At the scalar-relativistic MP2 level, a pair of neutral Sc and Sn atoms in vacuum (lowest electronic state found, head-on collision, vs. center-of-mass energy) (remark: not checked against measurements) shows a r_min at 1 eV of 2.073 angstrom, a r_min at 3 eV of 1.903 angstrom, a r_min at 10 eV of 1.678 angstrom, a r_min at 30 eV of 1.424 angstrom, a r_min at 100 eV of 1.122 angstrom and a r_min at 300 eV of 0.846 angstrom.

At the scalar-relativistic CCSD(T) level, a pair of neutral P and Rh atoms in vacuum (lowest electronic state found, head-on collision, vs. center-of-mass energy) (remark: not checked against measurements) shows a r_min at 1000 eV of 0.538 angstrom and a r_min at 3000 eV of 0.3671 angstrom.

At the scalar-relativistic CCSD(T) level, a pair of neutral Ti and Sb atoms in vacuum (lowest electronic state found, head-on collision, vs. center-of-mass energy) (remark: not checked against measurements; less sure, as one determinant describes the pair poorly) shows a r_min at 1 eV of 1.993 angstrom, a r_min at 3 eV of 1.887 angstrom, a r_min at 10 eV of 1.685 angstrom, a r_min at 30 eV of 1.429 angstrom and a r_min at 3000 eV of 0.4231 angstrom.

According to scalar-relativistic ωB97M-V, a pair of neutral He and F atoms in vacuum (lowest electronic state found, head-on collision, vs. center-of-mass energy) (remark: not checked against measurements) has a r_min at 1 eV of 1.388 angstrom, a r_min at 3 eV of 1.132 angstrom, a r_min at 10 eV of 0.836 angstrom, a r_min at 30 eV of 0.564 angstrom, a r_min at 100 eV of 0.3816 angstrom and a r_min at 300 eV of 0.2486 angstrom.

At the scalar-relativistic ωB97M-V level, an isolated pair of neutral Mg and S atoms (lowest electronic state found, head-on collision, by centre-of-mass energy) (remark: not checked against measurements) shows a r_min at 1000 eV of 0.3882 angstrom and a r_min at 3000 eV of 0.2365 angstrom.

According to scalar-relativistic PBE0, an isolated pair of neutral Sr and Xe atoms (lowest electronic state found, head-on collision, by centre-of-mass energy) (remark: not checked against measurements) has a r_min at 1 eV of 2.831 angstrom, a r_min at 3 eV of 2.432 angstrom, a r_min at 10 eV of 2.032 angstrom, a r_min at 30 eV of 1.677 angstrom, a r_min at 100 eV of 1.291 angstrom and a r_min at 300 eV of 0.974 angstrom.

At the scalar-relativistic ωB97M-V level, an isolated pair of neutral C and Ne atoms (lowest electronic state found, head-on collision, by centre-of-mass energy) (remark: not checked against measurements) shows a r_min at 1000 eV of 0.2439 angstrom and a r_min at 3000 eV of 0.1331 angstrom.

At the scalar-relativistic r²SCAN level, a pair of neutral Si and Cd atoms in vacuum (lowest electronic state found, head-on collision, vs. center-of-mass energy) (remark: not checked against measurements) shows a r_min at 1000 eV of 0.539 angstrom and a r_min at 3000 eV of 0.3666 angstrom.

At the scalar-relativistic MP2 level, an isolated pair of neutral Kr and Rh atoms (lowest electronic state found, head-on collision, by centre-of-mass energy) (remark: not checked against measurements) shows a r_min at 1000 eV of 0.652 angstrom and a r_min at 3000 eV of 0.4656 angstrom.

According to scalar-relativistic Hartree-Fock, a pair of neutral Hf and Ta atoms in vacuum (lowest electronic state found, head-on collision, vs. center-of-mass energy) (remark: not checked against measurements; lacks spin-orbit coupling, which matters here) has a r_min at 1 eV of 2.175 angstrom, a r_min at 3 eV of 1.940 angstrom, a r_min at 10 eV of 1.696 angstrom, a r_min at 30 eV of 1.464 angstrom and a r_min at 100 eV of 1.201 angstrom.

According to scalar-relativistic MP2, a pair of neutral Y and Sn atoms in vacuum (lowest electronic state found, head-on collision, vs. center-of-mass energy) (remark: not checked against measurements) has a r_min at 1 eV of 2.144 angstrom, a r_min at 3 eV of 2.017 angstrom, a r_min at 10 eV of 1.789 angstrom, a r_min at 30 eV of 1.526 angstrom, a r_min at 100 eV of 1.213 angstrom and a r_min at 300 eV of 0.942 angstrom.

At the scalar-relativistic LDA level, an isolated pair of neutral Ni and Ta atoms (lowest electronic state found, head-on collision, by centre-of-mass energy) (remark: not checked against measurements; lacks spin-orbit coupling, which matters here) shows a r_min at 1 eV of 1.581 angstrom, a r_min at 3 eV of 1.531 angstrom, a r_min at 10 eV of 1.418 angstrom, a r_min at 30 eV of 1.259 angstrom and a r_min at 100 eV of 1.047 angstrom.